DFT results

B diffusion along the Σ3 (110) twist grain boundary in bcc Mo was studied in RPBE (remark: the same calculation in r2SCAN missed its lab check), where its ΔE for moving the solute from its most stable bulk Mo site to the segregation site (negative = downhill) equals -1.17 eV.